DFT results

With DFT-PBE, we obtain for Sc2Ge2S5 in P-3m1 (remark: doubtful: it includes the strain energy of another functional's geometry) a formation energy of -1.09 eV/atom.

With DFT-PBEsol, we obtain for WB2 in R-3m a formation energy of -0.38 eV/atom.

With DFT-PBEsol, we obtain for rutile SnO2 in P42/mnm a formation energy of -1.54 eV/atom. In experiments on SnO2 (P42/mnm), the formation enthalpy is -580.7 kJ/mol (tetragonal, 298 K).

Calculations on RhHfSiP in P4/nmm with DFT (LDA) (remark: doubtful: it includes the strain energy of another functional's geometry) yield a formation energy of -0.86 eV/atom.